At the r2SCAN-D4//PBE0-D3(BJ) level, the gas-phase reaction B(OEt)3 → B(OEt)2 + OEt (remark: not checked against measurements) shows a bond dissociation enthalpy at 298 K of 525.5 kJ/mol.
According to r²SCAN, interstitial O in amorphous In2O3 (at a site where it rests at charge 0 as a peroxide ion, with O bonded to In at 2.13 Å, and O bonded to In at 2.11 Å, In at 2.17 Å, Fermi level at the conduction band minimum, against ½O2) (remark: a learned potential made the glass; not checked against measurements, and a related check on crystals missed; a single hole may be bound too weakly; one site in one model; includes a lasting rearrangement of the glass) has a formation energy (charge -1) of 0.44 eV.
At the LAK level, IrSn<sub>2</sub> (Fm-3m) (after r2SCAN structural relaxation) shows a mean Fermi velocity of 9.03 ×10⁵ m/s.
According to scalar-relativistic r2SCAN, a single gas-phase pair of neutral Mn and Ga atoms (for the lowest-energy unrestricted determinant found) (remark: spin-contaminated, so the true ground state's may differ) has a net number of unpaired spins (1.4 Å apart) of 4, a net number of unpaired spins (1.5 Å apart) of 4, a net number of unpaired spins (1.6 Å apart) of 4, a net number of unpaired spins (1.8 Å apart) of 4, a net number of unpaired spins (2 Å apart) of 4 and a net number of unpaired spins (2.2 Å apart) of 4.
At the r2SCAN with HSE06 band edges level, a Sn<sub>Si</sub> center in zinc-blende silicon carbide shows an only stable charge of 0.00 e.
At the r²SCAN level, an O atom (bonded to 2 In and 1 Zn; 3.53 Å from the defect) at an O vacancy (charge +2; the missing O was bonded to 1 In, 1 Ga and 1 Zn; nearest metals Ga at 2.1 Å, Zn at 2.1 Å, In at 2.5 Å, Ga at 3.0 Å and Zn at 3.4 Å) in InGaZnO<sub>4</sub> in the amorphous phase (remark: not checked against measurements; a learned potential made the glass; without the cell's charged background, about 0.2 eV higher per unit of positive charge; with the core hole its sign may differ) shows an initial-state O 1s binding-energy shift (relative to its element's mean in the defect-free film) of -0.31 eV and an initial-state O 1s binding-energy shift (relative to the same atom without the defect) of 0.34 eV.
At the ωB97M-V//r2SCAN+rVV10 level, the reaction Al* + 3 F* + 3 H(Me2amd)(g) → Al vacancy + Al(Me2amd)3(g) + 3 HF(g) (Me2amd = N,N'-dimethylacetamidinate) at a top Al atom (originally bonded to 3 O and 3 F) on fluorinated α-Al2O3(0001), with 15.3 F per nm² (1.37 nm² cell) (remark: r2SCAN+rVV10 missed its lab check on which materials etch) shows an overall reaction energy per atom removed of 5.61 eV.
According to HSE06 + Boltzmann transport with a constant relaxation time, Mg<sub>2</sub>Ni<sub>3</sub>Si (R-3m) (after r2SCAN structural relaxation) (remark: the same calculation in r2SCAN missed its lab check on Hall coefficients for a constant mean free path; a component's sign depends on the scattering that is assumed; so anisotropic that a polycrystal's value can lie far from the mean) has an ordinary weak-field Hall coefficient at 295 K (negative if electron-like) (field along a) of -1.44 ×10⁻¹⁰ m³/C, an ordinary weak-field Hall coefficient at 295 K (negative if electron-like) (field along c) of 0.406 ×10⁻¹⁰ m³/C and an ordinary weak-field Hall coefficient at 295 K (negative if electron-like) (averaged over directions) of -0.823 ×10⁻¹⁰ m³/C.